Calculated properties

The band of the umbrella of CH3 bonded to Si (3 modes per cell) at the reacting site after the step SiMe3(NMe2) → SiMe3* + NMe2* on Si(100)-p(2×2) (clean, buckled dimers) (in-plane cell area of 1.2 nm²) was studied in rev-vdW-DF2 (remark: the product may have lower forms), where its harmonic vibrational frequency (intensity-weighted average) equals 1217 cm^-1.